According to one-shot HSE06 on r2SCAN+rVV10 orbitals and geometries, a Pca2_1 HfO2 (001) slab in vacuum (6 cation layers) (polar axis along c, under -3% biaxial strain, clean surfaces labeled by the as-cut polarization) (remark: not checked against measurements; the film left that phase as it relaxed, and what it became depends on the search) has an excess energy per surface area (mean of both faces, relative to the equally strained crystal) of 1.215 J/m² and an energy relative to the bulk monoclinic (P21/c) phase without strain of 487.4 meV per cation.